Computed values

1. Si (space group Fd-3m), recoiling Si atom, bonded to 4 Si, 144-atom cell at 0 K, kicked about 3° off [211], 22° from pointing at a bonded neighbour, on a line that passes 0.9 Å from the Si atom 2.2 Å ahead, one trajectory after a recoil of 15.7 eV: r²SCAN molecular dynamics PE at 3.27 fs, referenced to the perfect lattice 0.95 eV, PE at 5.54 fs, referenced to the perfect lattice 2.94 eV, PE at 8.03 fs, referenced to the perfect lattice 5.89 eV, PE at 11.06 fs, referenced to the perfect lattice 7.67 eV, PE at 16.67 fs, referenced to the perfect lattice 5.10 eV, PE at 24.75 fs, referenced to the perfect lattice 6.33 eV
2. Ia-3 phase of In₂O₃ in which lutetium substitutes for 6.25% of the indium atoms (1.9×10²¹ dopants per cm³), neutral dopants periodically arranged on sites of symmetry 2 with 6-fold oxygen coordination, undoped lattice constants from r2SCAN, SOC omitted: HSE06 on r²SCAN geometries (remark: not checked against measurements; another form is close in energy, and other methods may prefer it) number of mobile carriers per dopant in the bands of the host 0.00, calculated occupied–unoccupied gap of the doped cell on the sampled k-grid 2.752 eV
3. the gas-phase ligand exchange BCl3 + SiH4 → BHCl2 + SiH3Cl: ωB97M-V//ωB97X-D3(BJ) Eckart tunneling correction factor for the highest transition state at 100 °C 1.1, Eckart tunneling correction factor for the highest transition state at 200 °C 1, Eckart tunneling correction factor for the highest transition state at 300 °C 1, Eckart tunneling correction factor for the highest transition state at 400 °C 1
4. amorphous indium gallium zinc oxide with an atomic ratio of In:Ga:Zn = 1:3:6, Zn atom (bonded to 4 O; 2.94 Å from the defect) at an O vacancy holding two H (charge +2; as one H on metal and a hydroxyl; the missing O was bonded to 1 Ga and 3 Zn; nearest metals Ga at 1.8 Å, Zn at 2.1 Å, Zn at 2.3 Å, Zn at 2.8 Å and Zn at 3.3 Å): r²SCAN (remark: not checked against measurements; a learned potential made the glass; the structure isn't a minimum in HSE06; without the cell's charged background, about 0.2 eV higher per unit of positive charge; with the core hole its sign may differ) initial-state zinc 1s core-electron binding energy minus its mean value in the film without defects 0.35 eV, initial-state contribution to the Zn 1s binding energy shift, referenced to the same atom with no defect present 0.32 eV
5. hydroxylated monoclinic ZrO₂ (-111) surface with a bridging OH density of 4.5 nm⁻², reaction MoCl5 → MoCl4* + Cl* at a full inhibitor layer of (dimethylamino)trimethylsilane (bound by SiMe3(NMe2) + H* → SiC3H9* + C2H7N; 3.0 per nm²), less one molecule per cell,, 1.33 nm² supercell: rev-vdW-DF2//r²SCAN+rVV10 (remark: not checked against measurements; other bonds change too) reaction energy before product desorption, relative to the separated reactants -1.57 eV
6. adsorbed Ti(CH₃)Cl on Si-terminated C54-TiSi₂(111): RPBE//rev-vdW-DF2 (remark: the same calculation in rev-vdW-DF2 missed its lab check) formation energy referenced to solid Ti and gas-phase CH₄, HCl and H₂ -1.08 eV
7. beta-silicon nitride, silicon-site aluminum paired with interstitial oxygen, charge 0, spin 1/2, about C1 symmetry, nucleus: N with 1 O at 1.44 Å, 2 Si at 1.78 to 1.81 Å and 1 Al at 1.99 Å, 1.44 Å from the atom with the most spin: r²SCAN on HSE06 geometries (remark: in a test radical the isotropic part was over 25% off the all-electron value) a_iso(¹⁴N) 3.21 MHz, nitrogen-14 anisotropic hyperfine parameter (A∥ − a)/2 3.37 MHz
8. HCO adsorbed on the Al/Rh termination of RhAl(110): optB88-vdW//rev-vdW-DF2 (remark: the same calculation in rev-vdW-DF2 missed its lab check) formation energy E_f with respect to gaseous CH₄, H₂O and H₂ 1.30 eV